## Sc$_2$Te$_6$Zr$_3$ in P$\bar{3}$1m, trigonal
linear response in LDA results
largest Stoner product: 0.54

## InNSZn in Pmn2$_1$, orthorhombic
r2SCAN+rVV10 results
volume per atom: 17.2 Å^3/atom